Calculations on Al1 N2 Sc1 (space group P4/mmm) with SevenNet-0 (machine-learned potential) yield a modulus of rigidity (Hill average) of 141.9 GPa, a polycrystalline Young's modulus (Hill) of 356.4 GPa, a mixing enthalpy with respect to Fm3̄m ScN and Fm3̄m AlN of 166.1 meV/atom, a Voigt-Reuss-Hill Poisson ratio ν_VRH of 0.256, a longitudinal sound velocity vl (polycrystalline) of 10.27 km/s and a polycrystalline transverse sound velocity of 5.885 km/s.